First-principles data

DFT-LDA run on HfVAu4 [P4/mmm] finished: net magnetization = 0.27 μ_B/atom
PBEsol+DMFT run on RuCo3Cu [R3m] finished: largest long-lived d-shell local moment in the paramagnetic state = 0.884 Bohr magnetons, maximum instantaneous local moment of a d shell = 1.650 Bohr magnetons, ratio of the quasiparticle effective mass to the band mass = 2.107
DFT-LDA run on Li₂HgSiSe₄ [No. 121], (100) surface, 14.3 Å thin film (remark: doubtful: it includes the strain energy of another functional's geometry) finished: surface energy = 0.62 J m⁻²
r²SCAN+D3(BJ) run on NaCaP [No. 216] finished: m_e* = 0.66 m₀
MACE-MPA-0 (machine-learned potential) run on ordered Sc₂Sn₀.₂₅Si₀.₂₅Ge₀.₅S [No. 12] finished: average volume per atom = 19.6 A^3/atom
HSE06 hybrid DFT run on TaNb4CN4 [I4mm], neutral Nb vacancy (site 1 of 4), 50-atom cell, from the pure elements (remark: doubtful: it includes the strain energy of another functional's geometry) finished: ΔE_f = 1.37 eV
HSE06 hybrid DFT run on TiCoGe, (101̄0) surface slab, around 10 Å in thickness, indices relative to the ordered structure's axes finished: density of states within about 0.2 eV of the Fermi energy = 0.645 states/eV per atom
HSE06 hybrid DFT run on Hf₂ZrIn₃, (010) surface slab, ~13 Å slab cut parallel to the {110} planes of the tetragonal parent structure finished: electron work function = 3.98 eV